Simulation summary

Formula & Symmetry & System & Theory & Remark & Result \\
\hline
SnIn & Pm$\bar{3}$m & - & LDA+SOC & - & density of electronic states g(E) within roughly 0.2 eV on either side of the Fermi level 0.544 states/eV per atom; avg. Fermi velocity v$_{F}$ 12.26 10⁵ m/s \\
Ag$_{2}$MgBa & R$\bar{3}$m & - & HSE06 hybrid DFT & - & density of electronic states g(E) within roughly 0.2 eV on either side of the Fermi level 0.472 states/eV per atom; avg. Fermi velocity v$_{F}$ 7.053 10⁵ m/s \\
Ir3Pb2Al & P4/mmm & on the lattice of Ir3Ga2Al & r2SCAN meta-GGA & - & density of electronic states g(E) within roughly 0.2 eV on either side of the Fermi level 0.726 states/eV per atom \\
Mg$_{3}$Ti$_{4}$ & P6/mmm & lattice fixed to that of Ti$_{4}$Al$_{3}$ & HSE06 hybrid DFT & - & density of electronic states g(E) within roughly 0.2 eV on either side of the Fermi level 0.863 states/eV per atom \\
MgTi$_{2}$ & Cmcm & - & HISS+SOC & - & density of electronic states g(E) within roughly 0.2 eV on either side of the Fermi level 0.520 states/eV per atom \\
NiRhLu$_{2}$ & P4/mmm & - & HSE06 hybrid DFT & doubtful & density of electronic states g(E) within roughly 0.2 eV on either side of the Fermi level 0.369 states/eV per atom \\
Zr2CdZn6 & P6/mmm & - & AM05 & - & density of electronic states g(E) within roughly 0.2 eV on either side of the Fermi level 0.504 states/eV per atom \\
WZrS$_{2}$Te$_{2}$ & P3m1 & at p = 2 GPa & MS-PBEl & - & density of electronic states g(E) within roughly 0.2 eV on either side of the Fermi level 0.366 states/eV per atom \\
Pt$_{2}$W & Immm & - & v2-sregTM & - & density of electronic states g(E) within roughly 0.2 eV on either side of the Fermi level 0.559 states/eV per atom; avg. Fermi velocity v$_{F}$ 5.568 10⁵ m/s \\
PdMoNb & P4/nmm & -2% equibiaxial strain in (001) & DFT-LDA & - & density of electronic states g(E) within roughly 0.2 eV on either side of the Fermi level 0.668 states/eV per atom \\
AgPt$_{4}$Sr & F$\bar{4}$3m & - & DFT (PBEsol) & - & density of electronic states g(E) within roughly 0.2 eV on either side of the Fermi level 0.591 states/eV per atom; arithmetic mean of the Voigt and Reuss shear moduli 65.06 GPa; modulus of elasticity (Hill average) 172.2 GPa; elastic stiffness c11 231.9 GPa; elastic stiffness c12 127.3 GPa; elastic stiffness c44 75.29 GPa \\
NiCo$_{2}$Ru$_{2}$ & P2/m & -1% equibiaxial strain in (001) & DFT (PBEsol) & - & density of electronic states g(E) within roughly 0.2 eV on either side of the Fermi level 1.256 states/eV per atom; spin polarization P close to the Fermi level -25.93 %; maximum site-projected spin moment 1.743 μB; strain-induced change in total energy 4.332 meV/atom; average in-plane normal stress (+ tensile, − compressive) -6.097 GPa \\
AgCsAsCl$_{6}$ & C2 & - & HSE06 hybrid DFT & doubtful: the average over energy may be far from the value at the Fermi level itself, and can even change the other way & density of electronic states g(E) within roughly 0.2 eV on either side of the Fermi level 0.492 states/eV per atom \\
Pt$_{2}$Ir & Immm & - & DFT (PBEsol) & - & density of electronic states g(E) within roughly 0.2 eV on either side of the Fermi level 1.629 states/eV per atom; avg. Fermi velocity v$_{F}$ 3.765 10⁵ m/s \\
NiIrW$_{2}$ & Pmm2 & [100] axis strained by +3%, remaining dimensions unchanged & DFT (PBEsol) & - & density of electronic states g(E) within roughly 0.2 eV on either side of the Fermi level 0.652 states/eV per atom; avg. Fermi velocity v$_{F}$ 4.183 10⁵ m/s; strain-induced change in total energy 21.02 meV/atom; uniaxial stress σ (positive in tension) 15.49 GPa \\
RhIrCu4 & P4/mmm & - & DFT (PBEsol) & - & density of electronic states g(E) within roughly 0.2 eV on either side of the Fermi level 0.981 states/eV per atom; arithmetic mean of the Voigt and Reuss shear moduli 66.68 GPa; modulus of elasticity (Hill average) 181.1 GPa; elastic stiffness c11 299.6 GPa; elastic stiffness c12 170.5 GPa; elastic stiffness c13 195.4 GPa \\
Cu$_{3}$AgNi & Imm2 & -1.5% equibiaxial strain in (001) & DFT (PBEsol) & - & density of electronic states g(E) within roughly 0.2 eV on either side of the Fermi level 0.467 states/eV per atom; strain-induced change in total energy 3.081 meV/atom; average in-plane normal stress (+ tensile, − compressive) -2.606 GPa \\
InTi$_{3}$ & P4/mmm & - & HSEsol+SOC & - & density of electronic states g(E) within roughly 0.2 eV on either side of the Fermi level 0.582 states/eV per atom; avg. Fermi velocity v$_{F}$ 3.871 10⁵ m/s \\
NbHf$_{3}$CN$_{3}$ & P4/mmm & - & r2SCAN+D3(BJ)-ATM+SOC & - & density of electronic states g(E) within roughly 0.2 eV on either side of the Fermi level 0.312 states/eV per atom \\
AuTi$_{2}$B$_{2}$ & Cmmm & - & r2SCAN meta-GGA & - & density of electronic states g(E) within roughly 0.2 eV on either side of the Fermi level 0.367 states/eV per atom \\
ordered Ba$_{0.5}$Ca$_{0.5}$ZnCd & P$\bar{3}$m1 & - & BEEF-vdW & - & density of electronic states g(E) within roughly 0.2 eV on either side of the Fermi level 0.882 states/eV per atom \\
TaZrCo$_{4}$Si$_{4}$ & Cmmm & +0.8% equibiaxial strain in (001) & r2SCAN meta-GGA & - & density of electronic states g(E) within roughly 0.2 eV on either side of the Fermi level 0.411 states/eV per atom; strain-induced change in total energy 2.368 meV/atom; average in-plane normal stress (+ tensile, − compressive) 3.657 GPa \\
ordered ScTe$_{0.5}$Se$_{0.5}$ & P$\bar{6}$m2 & +4.5% uniaxial strain parallel to [0001] & SG4 & - & density of electronic states g(E) within roughly 0.2 eV on either side of the Fermi level 0.875 states/eV per atom; avg. Fermi velocity v$_{F}$ 3.022 10⁵ m/s; strain-induced change in total energy 9.459 meV/atom; uniaxial stress σ (positive in tension) 2.829 GPa \\
TaMoS3Te & P3m1 & - & rVV10 & doubtful & density of electronic states g(E) within roughly 0.2 eV on either side of the Fermi level 0.550 states/eV per atom \\